Computed values

formula	system	method	remark	standard deviation of the formation energy across sites adjacent to voids in charge state 0 [eV]	standard deviation of the formation energy across sites adjacent to voids in charge state -1 [eV]	standard deviation of the formation energy across sites adjacent to voids in charge state -2 [eV]
interstitial O2 in a-InGaZnO with In:Ga:Zn = 1:4:1	Fermi energy at the conduction band edge, relative to gaseous O2	HISS	a learned potential made the glass; not checked against measurements, and a related check on crystals missed; without dispersion	0.46	0.41	0.25